Simulation summary

compound & space group & case & method & density of states N(E) averaged over approximately E$_F$ ± 0.4 eV [states/eV per atom] \\
\hline
Mg$_5$In & No. 5 & Zn-on-Mg substitution (Zn$_{\mathrm{Mg}}$) (site 5 of 5), substituted fraction x = 1/50 & r²SCAN & 0.377 \\